Computed values

With r2SCAN+rVV10, we obtain for TiSiTe in P4/nmm a modulus of elasticity in shear of 41.3 GPa, an elastic modulus (E) of 99.2 GPa, a ν of 0.20, a density ρ of 5.60 g/cc, a bulk modulus of 38.0 GPa and a universal anisotropic index of 3.5. With r²SCAN, we obtain for La₂ZnIn₈ in P4/mmm, no. 123 a La 5d PDOS at E_F (states/eV/La atom) of 0.50, a La 4f PDOS at E_F (states/eV/La atom) of 0.14, a Zn 3d PDOS at E_F (states/eV/Zn atom) of 0.014, an In 5s PDOS at E_F (states/eV/In atom) of 0.088 and an In 5p PDOS at E_F (states/eV/In atom) of 0.30. With r²SCAN, we obtain for Ba₂NiPt₃Sb₄ in P4̄m2, no. 115 a ρλ product along the least favorable axis of 46.2 ×10⁻¹⁶ Ω m². With HSE06, we obtain for Ni(H₂PO₄)₂·2H₂O in P2₁/c, no. 14 a calculated energy gap of 6.05 eV. Calculations on K₂ZnGe₂O₆ in C222₁, no. 20 with r²SCAN yield a modulus of elasticity in shear of 23.3 GPa, an elastic modulus (E) of 60.4 GPa, a ν of 0.29, a density ρ of 3.78 g/cc, a bulk modulus of 45.8 GPa and a universal anisotropic index of 0.86. With r2SCAN with spin–orbit coupling, we obtain for Sc₆WO₁₂ in R3̄, no. 148 a VB spin splitting of 0.00 meV, a linear spin-splitting coefficient for holes of 0.00 eV Å, a conduction-band spin splitting Δ_c of 0.00 meV and a conduction-band spin-splitting coefficient α of 0.00 eV Å. Calculations on ScTi₂InC in P4/mmm, no. 123 with r²SCAN yield a density ρ of 5.46 g/cc. With r²SCAN, we obtain for EuCuSeF in P4/nmm a volume magnetization μ_0M of 1.15 T. Calculations on CaInSb in I4/mmm with r2SCAN+rVV10 yield an intensity reflection coefficient at 450 nm of 55 %, an intensity reflection coefficient at 550 nm of 56 %, an intensity reflection coefficient at 633 nm of 64 % and an intensity reflection coefficient at 650 nm of 64 %. With r²SCAN, we obtain for TiCoIrAl in F-43m a number of 3d electrons per titanium atom in filled states of 2.9, an occupied Ti 3d band center relative to the Fermi level of -2.84 eV, a number of 3d electrons per cobalt atom in filled states of 7.8, an occupied Co 3d band center relative to the Fermi level of -2.31 eV, a number of 5d electrons per iridium atom in filled states of 8.1 and an occupied Ir 5d band center relative to the Fermi level of -3.71 eV. With HSE06, we obtain for NaCaCeCl6 in P-31c a size of the largest magnetic moment inside any cerium atomic sphere of 0.98 μ_B. With r²SCAN, we obtain for Ag₆Au₅Sn in Immm, no. 71 a ⟨ε_2^inter⟩ (800–2500 nm) of 37.